DFT results

r2SCAN+D3 run on amorphous As24Sb6Se70 (remark: a learned potential made the glass) finished: theoretical band gap Eg excluding band-tail states = 1.55 eV
r2SCAN with HSE06's shift run on amorphous Ge32Se68 (remark: a learned potential made the glass) finished: refractive index n at λ = 1550 nm = 2.526